DFT results

NaTh$_2$As$_3$O$_{12}$ [No. 9] by HSE06 → calculated band gap 6.03 eV
K2Mg2Te3 [Cmme], Li on Mg's site by r²SCAN, against HSE06's band edges → defect's acceptor level, above the valence-band top 0.89 eV, defect's deepest level, from the nearer band edge 0.89 eV, peak energy of the acceptor's emission 1.52 eV, defect's classical barrier to capture 1.28 eV
Al$_2$GaZr [No. 123] by r²SCAN → magnetic moment 0.00 μB per atom
Cr$_4$KS$_8$ [No. 166] by r²SCAN → bulk modulus 26 GPa
AlRe$_2$Ti$_3$B$_4$ [No. 194] by r²SCAN → formation energy -0.65 eV per atom
InGdBr$_6$ (11-2) surface [No. 5] by r²SCAN+rVV10 → surface energy 0.22 J/m²
HfGe$_7$O$_{16}$ (111) surface [No. 3] by r²SCAN → surface energy 0.93 J/m²
Al$_7$CuZr$_4$ (11-26) surface [No. 166] by r²SCAN → work function 4.03 eV
Mn$_3$Ge$_2$O$_{10}$ [No. 8] by r²SCAN → formation energy -1.88 eV per atom
NiFe$_3$Zr$_2$ (102) surface [No. 51] by r²SCAN → surface energy 2.31 J/m²
ZnLa$_2$O$_4$ [No. 64] by r²SCAN → volume 14.1 Å³ per atom
SnRaO$_3$ [No. 194] by r²SCAN+rVV10 → calculated band gap 1.96 eV
SnNiLa [No. 62] by r²SCAN → magnetic moment 0.00 μB per atom
NiCo$_7$Ge$_{16}$ [No. 225] by r²SCAN → formation energy -0.03 eV per atom
Zn$_3$Pt [No. 139] by r²SCAN → magnetic moment 0.00 μB per atom
BeSiAs$_2$ [No. 26] by r²SCAN → formation energy -0.28 eV per atom
Ti$_8$Al$_3$N$_7$ [No. 166] by r²SCAN → bulk modulus 218 GPa
Mg$_{26}$SiTe$_{27}$ [No. 160], Na-for-Mg substitution by derived from HSE06, and from the study of a defect (r²SCAN, against HSE06's band edges) → distance of the dopant's acceptor level from the nearer band edge 0.88 eV
In$_2$Ca$_8$O$_{11}$ [No. 2] by HSE06 → calculated band gap 4.73 eV
Ca$_3$V$_2$O$_8$ (calcium orthovanadate) [No. 70] by r²SCAN → volume 13.6 Å³ per atom
SnNa$_2$Cs$_2$Si$_{11}$As$_{10}$P$_2$ [No. 6] by G₀W₀@r²SCAN (with r²SCAN's spin-orbit coupling added) → calculated least direct gap by G0W0 with spin-orbit coupling 2.33 eV, calculated excess of the least direct gap over the band gap by G0W0 with spin-orbit coupling 0.03 eV
AlGaCu$_2$Te$_4$ [No. 82], H interstitial by the study of a defect (r²SCAN+rVV10, against HSE06's band edges) → defect's formation energy in mid-gap, under the growth that favours it 1.77 eV
Be$_2$CdSe$_3$ [No. 43] by r²SCAN+rVV10 → formation energy -0.82 eV per atom
K4LaBi3S8 [R-3m] by r²SCAN+rVV10 → density 4.54 g/cm³, energy above competing phases 13 meV/atom, cohesive energy 3.76 eV/atom
ScRhTe [P63mc], (11-22) surface by r²SCAN → surface energy 0.97 J/m²
CaCs$_3$H$_5$ [No. 71] by r²SCAN+U ΔSCF, scaled to measurement → estimated energy of Ce³⁺'s lowest 4f-5d absorption 2.17 eV
Be$_4$Se$_3$S [No. 156] by HSE06 → calculated least direct gap 4.87 eV, calculated band gap with spin-orbit coupling 3.90 eV, density 3.87 g/cm³, energy above competing phases 21 meV/atom
K22Ga6Te7 [Fm-3m] by r²SCAN → density 2.56 g/cm³, energy above competing phases 140 meV/atom, cohesive energy 2.14 eV/atom, states at Fermi level 0.27 per eV per atom
Zr$_3$Mg$_2$N$_5$ [No. 12] by OFR2 → magnetic moment 0.00 μB per atom
D019 SnFe$_3$ (0001) surface, slab: large by RPBE → adsorption energy of H by RPBE -0.70 eV, adsorption energy of Cl by RPBE -1.34 eV, adsorption energy of H less that of Cl by RPBE 0.64 eV
Ni4(NO2)(NO3)7 [P1], (01-1) surface by r²SCAN+U+rVV10 → surface energy 0.37 J/m²
Ti2Os3Si [P63/mmc] by r²SCAN → bulk modulus 259 GPa